Calculated properties

crystal & space group & case & method & remark & result \\
\hline
nickel monosilicide (NiSi) & Pnma & cadmium-on-nickel substitution & r²SCAN & not checked against measurements & heat of solution of cadmium (references: bulk Cd and bulk Ni) 3.65 eV \\
bare Ru(0001) & - & band of the skeletal bend at C bonded to O and W (mixed with the skeletal bend at C bonded to O, two Ru and W; skeletal bend at W bonded to five C and four Ru; the lower in wavenumber of 2 such; 2 modes per cell) at the reacting site before the step W(CO)5* → W(CO)4* + CO* (earlier: W(CO)6 dissociates at its bond to CO), 1.0 nm² cell & r2SCAN+rVV10 & such values missed their lab check in r2SCAN+rVV10 & intensity-weighted mean harmonic frequency 369 cm⁻¹ \\